DFT results

1. BH$_{2}$OCH(CH$_{2}$N(CH$_{3}$)$_{2}$)(CH$_{3}$) adsorbed at the (111) facet of Cu: detailed balance with unit sticking on rev-vdW-DF2 (remark: this method missed its lab check on binding energies) log10 k$_{des}$(200 °C) in s⁻¹ 11.0, log10 k$_{des}$(300 °C) in s⁻¹ 12.1, log10 k$_{des}$(400 °C) in s⁻¹ 12.8
2. CH$_{2}$CHCHCHO* → CH$_{2}$CHCHCO* + H* on Ir(211): RPBE//rev-vdW-DF2 forward activation barrier from the adsorbed reactant 0.68 eV
3. Ti(ads) on the FeB-type TiSi(100) surface (Si termination), unreconstructed surface, lowest-energy termination: DFT (PBEsol) (remark: the same calculation in r2SCAN missed its lab check on pure metals' adatoms; uses lower magnetic states in which it wasn't relaxed; this ideal face wouldn't be stable in equilibrium) hopping barrier along [010] 1.40 eV
4. polar Pca2₁ Hf$_{0.5}$Zr$_{0.5}$O$_{2}$ containing Y on 12.5% of cation sites together with compensating O-site vacancies on 3.12% of O sites, fully relaxed (zero stress), one Hf$_{14}$Zr$_{14}$Y$_{4}$O$_{62}$ SQS realization, single ferroelectric domain, Voigt axes 1 ∥ long lattice vector and 3 ∥ P counted from fluorite: HSE06 hybrid DFT (remark: not checked against measurements; functionals disagree widely) e$_{33}$ -0.42 C/m2
5. antimony-doped Hf$_{0.5}$Zr$_{0.5}$O$_{2}$, antipolar orthorhombic phase (Pbca), 12.5% of cation sites doped, 3.12% of oxygen sites vacant as compensation, zero pressure, one Hf$_{14}$Zr$_{14}$Sb$_{4}$O$_{62}$ SQS: DFT (PBEsol) (remark: not checked against measurements) ΔE vs. Pca2_1 13.6 meV per formula unit
6. amorphous form of InGaZnO$_{4}$, O atom (neighbours Ga at 1.93 Å (which has 4 O), Zn at 1.95 Å (5 O), Ga at 1.97 Å (5 O)), melt-quench model no. 4, without defects, 1 eV smearing, energy calibration from the experimental ZnO peak position: r²SCAN with half a core hole (remark: such values missed their lab check; a learned potential made the glass) E$_{onset}$ (O K-edge, σ = 0.25 Mb) 531.89 eV, O K-edge absorption centroid position in the 528–548 eV window 539.12 eV, oxygen K-edge absorption peak energy (1st of 4 peaks) 534.6 eV, photon energy of O K-edge absorption peak 2 of 4 538.7 eV, position of the 3rd of 4 oxygen K-edge X-ray absorption peaks 541.5 eV, 4th peak energy in O K-XANES (of 4 peaks) 545.3 eV
7. free-standing (100) slab of polar orthorhombic (Pca21) Hf$_{0.5}$Zr$_{0.5}$O$_{2}$ with 7 cation layers, bare faces, alternately stacked Hf and Zr planes, polar direction parallel to c: r²SCAN on r²SCAN+rVV10 geometries (remark: not checked against measurements) surface energy σ (mean of both faces) 1.60 J/m2, excess energy over the monoclinic bulk crystal (space group P21/c) 419.4 meV per cation, bulk energy of the parent phase with respect to monoclinic P21/c bulk 54.6 meV per cation, vacuum level (VL) offset of the +P face with respect to the −P face -0.24 eV
8. Ni atom inserted into amorphous SiO$_{2}$, Fermi level in the centre of the gap: r²SCAN+rVV10 on r²SCAN geometries (remark: not checked against measurements; a learned potential made the glass) charge state with the lowest formation energy 1 e
9. Co(0001) with 25% of its top-layer atoms replaced by Si: RPBE (remark: the added element's arrangement is assumed) WF 4.63 eV
10. Cu$_{2}$O(100) with 5.6 bridging OH/nm² (model of native copper oxide), reaction OH* + H2 → H* + H2O, A = 1.43 nm² per cell: r²SCAN+rVV10 (remark: not checked against measurements; the gaseous product is hardly bound there) energy of the adsorbed products relative to the separated reactants 0.52 eV
11. pair of neutral Pd and Te atoms in vacuum, zero of energy at infinitely separated atoms, lowest electronic state obtained: scalar-relativistic LDA (remark: not checked against measurements) pair potential V(r) at r = 0.8 Å 655.2 eV, pair potential V(r) at r = 0.9 Å 411.2 eV, pair potential V(r) at r = 1 Å 263.9 eV, pair potential V(r) at r = 1.1 Å 169.2 eV, pair potential V(r) at r = 1.2 Å 107.3 eV, pair potential V(r) at r = 1.3 Å 67.52 eV
12. Si–N bond cleavage in Si(NH$_{2}$)$_{2}$(OH)-NHSiH$_{3}$ (silicon nitride cluster model) via acid hydrolysis with aqueous H$_{3}$O⁺, no further explicit waters, etchant at 1 mol/L, an alternative to the lowest path found, associative path: LC-ωPBE-D3(BJ)/SMD//B3LYP-D4 (remark: this method missed its lab check; with so few waters the separated reactants lie too high, so the etchant seems too reactive; ωB97M-V's Si-N barriers are far below those from measured etch rates) overall free-energy barrier ΔG‡ (25 °C, largest climb from the reactants or any earlier minimum) 127.6 kJ/mol
13. free-standing (100) slab of polar orthorhombic (Pca21) ZrO$_{2}$ with 6 cation layers, c as the polar axis, uptake of 2 H$_{2}$O per surface in a 26 Å² cell: PBEsol on r²SCAN+rVV10 geometries (remark: not checked against measurements; sensitive to the arrangement of H) absolute value of the vacuum-level discontinuity across the film 0.00 eV
14. H-terminated Ge(110) (one H per surface Ge atom), etch step (*Ge)(*GeH)GeF2 + HF(g) + H2O(g) → (*Ge)GeF3 + *GeH2 + H2O(g) (HF breaking the Ge-Ge chain bond, with H2O as the proton's relay; once the site has reacted with 1 HF), simulation cell of 1.36 nm²: HSE06-D3(BJ)//r²SCAN+rVV10 (remark: r2SCAN+rVV10 missed its lab check on barriers) forward barrier from the adsorbed state 1.82 eV, ΔE$_{TS}$ vs. isolated reactants 0.94 eV, E$_{a}$,rev (from adsorbed products) 0.99 eV
15. 3C-SiC crystal (F-43m) with 1.5×10²¹ phosphorus atoms per cubic centimeter incorporated on 3.12% of its silicon sites, periodically repeated neutral dopants, lattice constants fixed at the undoped r2SCAN values, no SOC: HSE06 on r²SCAN geometries (remark: not checked against measurements) band velocity renormalization v/v$_{undoped}$ at the Fermi surface (corrected for Brillouin-zone folding) 1, Fermi-surface spectral weight of the unfolded band 98 %, P band character at E$_{F}$ 5.2 %, host band weight on the substitution site before doping (at the Fermi surface) 2.2 %
16. Nb$_{2}$I$_{10}$ as a crystalline solid, P$\bar{1}$ molecular crystal with 1 formula unit in the primitive unit cell: r²SCAN-D4//rev-vdW-DF2 (remark: the same calculation in rev-vdW-DF2 missed its lab check on differences between like compounds; melting and decomposition are ignored; the crystal's vibrations may need more k-points) base-10 logarithm of the vapor pressure in Pa at 25 °C -2.0, base-10 logarithm of the vapor pressure in Pa at 225 °C 4.9, base-10 logarithm of the vapor pressure in Pa at 275 °C 5.8, base-10 logarithm of the vapor pressure in Pa at 325 °C 6.6, sublimation temperature T$_{sub}$ at a vapour pressure of 1 mmHg 391 K
17. CCHCC* decomposition to CHC* + C2* on an Si-terminated PtSi(011) slab with axes labelled so that b < a < c: RPBE//rev-vdW-DF2 (remark: not checked against measurements) reaction energy E$_{rxn}$, non-interacting separate adsorbates 1.15 eV
18. bare Ru(0001), H2O adsorbed on a full inhibitor layer of trimethoxy(propyl)silane (bound by Si(nPr)(OMe)3 → SiC6H15O3* + ½ H2; 1.9 per nm²), 1.57 nm² cell: transition-state theory on r²SCAN+rVV10 (remark: this method missed its lab check on layers' densities and losses) log10[k$_{des}$,mol (s⁻¹)] at 150 °C 12.6
19. the reaction Cu(dmap)2* + H* → Cu(dmap)* + Hdmap* on Al-terminated θ-CuAl2(001), Hdmap: 1-dimethylamino-2-propanol, dmap: 1-dimethylamino-2-propoxide: RPBE//rev-vdW-DF2 (remark: this method puts whole depositions too far uphill) reaction energy E$_{rxn}$, non-interacting separate adsorbates 0.04 eV
20. pair of neutral Si and Hf atoms in vacuum, lowest of the calculated electronic states: scalar-relativistic r²SCAN energy of the next electron configuration found above the lowest at 0.4 Å separation 0.27 eV, energy of the next electron configuration found above the lowest at 0.45 Å separation 0.76 eV, energy of the next electron configuration found above the lowest at 0.5 Å separation 0.01 eV, energy of the next electron configuration found above the lowest at 0.8 Å separation 0.04 eV, energy of the next electron configuration found above the lowest at 0.9 Å separation 0.69 eV, energy of the next electron configuration found above the lowest at 1 Å separation 0.52 eV
21. bare α-Al2O3(0001), Cl atom (bonded to Al of the surface) of reacted GeCl4 (split into Cl3Ge (on Al and O) and Cl (on Al)), coverage 0.73 per nm²: r²SCAN ΔSCF on r²SCAN+rVV10 geometries (remark: not checked against measurements; other products may be lower) Cl 2p3/2 core-electron binding energy shift (ΔCEBE) relative to Cl bound to Ge in an isolated GeCl$_{4}$ molecule -3.66 eV, initial-state term of ΔE$_{B}$(Cl 2p3/2) relative to Cl attached to Ge in GeCl$_{4}$ gas -3.16 eV, final-state effect on the Cl 2p3/2 core-electron binding energy shift from Cl bonded to Ge in gaseous GeCl$_{4}$ -0.50 eV
22. cation–anion codoped Pca2₁ ZrO$_{2}$ (Gd on 12.5% of cation sites, F on 6.25% of anion sites), fully relaxed (zero stress), one Zr$_{28}$Gd$_{4}$O$_{60}$F$_{4}$ SQS realization, single ferroelectric domain, Voigt axes 1 ∥ long lattice vector and 3 ∥ P counted from fluorite: DFT-LDA (remark: not checked against measurements) e$_{33}$ -1.50 C/m2, e$_{31}$ -0.90 C/m2, e$_{32}$ -1.32 C/m2, e$_{15}$ -0.09 C/m2, e$_{24}$ 0.72 C/m2
23. bare W(110), H2 adsorbed on a full inhibitor layer of butylphosphonic acid (bound by BuPO3H2 → PC4H10O3* + ½ H2; 5.4 per nm²), 1.48 nm² cell: rev-vdW-DF2//r²SCAN+rVV10 (remark: r2SCAN+rVV10 missed its lab check on layers' densities and losses) molecular adsorption energy (negative if bound) 0.03 eV
24. cubic RhAl (space group Pm$\bar{3}$m, #221), freestanding 0.63 nm thick membrane with (110) surface orientation, made, thickness: 3 atomic layers, adsorbate: H (ordered, top side only), coverage: 8 atoms/nm²: r2SCAN meta-GGA (remark: not checked against measurements) energy of adsorption per hydrogen atom from 1/2 H$_{2}$, negative when bound, neglecting zero-point vibrations -0.47 eV